{"formula": "hexagonal MoTe2", "case": "substitutional P impurity at the Mo site (P_Mo)", "xc": "DD-RSH-CAM", "remark": "this method missed its lab check", "maximum stable charge state [e]": 1}
{"formula": "O6Pb2TiZr", "sg": "R3m", "case": "substitutional C impurity at the O site (C_O), 9b site bonded to 1 Zr, 1 Ti and 1 Pb, average bond length 2.19 Å", "xc": "HSE", "maximum stable charge state [e]": 6, "lowest stable charge state q [e]": -2}
{"formula": "zincblende BP", "case": "substitutional Cl impurity at the P site (Cl_P)", "xc": "DD-RSH-CAM", "remark": "a further charge may be stable", "maximum stable charge state [e]": 2, "lowest stable charge state q [e]": 0.00}
{"formula": "B4 OZn", "case": "substitutional Pd impurity at the Zn site (Pd_Zn)", "xc": "HSE", "maximum stable charge state [e]": 1}
{"formula": "3C-SiC", "sg": "F-43m", "case": "Mo on C's site", "xc": "HSE", "maximum stable charge state [e]": 2, "lowest stable charge state q [e]": 0.00}
{"formula": "bixbyite In2O3", "sg": "Ia-3", "case": "substitutional B impurity at the In site (B_In), substitutional on Wyckoff letter d (multiplicity 24), surrounded by 6 oxygen atoms averaging 2.19 Å away", "xc": "DD-RSH-CAM", "remark": "the carriers may be the host's own; a charge may not be stable", "maximum stable charge state [e]": 4}
{"formula": "C", "sg": "Fd-3m", "case": "Ti on C's site", "xc": "HSE", "remark": "a charge may not be stable; this method missed its lab check", "maximum stable charge state [e]": 1}
{"formula": "rutile O2Sn", "case": "substitutional Cu impurity at the Sn site (Cu_Sn)", "xc": "DD-RSH-CAM", "remark": "this method missed its lab check", "maximum stable charge state [e]": 1, "lowest stable charge state q [e]": -2}